Calculated properties

compound, case, functional, smallest interatomic distance between non-bonded adsorbate Ru and surface Cl atoms [Å], largest change in ruthenium-oxygen bond length on adsorption [Å]
RuO₄ on chlorinated m-HfO₂(-111) with 2.3 on-top and 6.9 bridge-bonded Cl per nm², "coverage 0.76 per nm², intact", r2SCAN+rVV10, 3.59, 0.006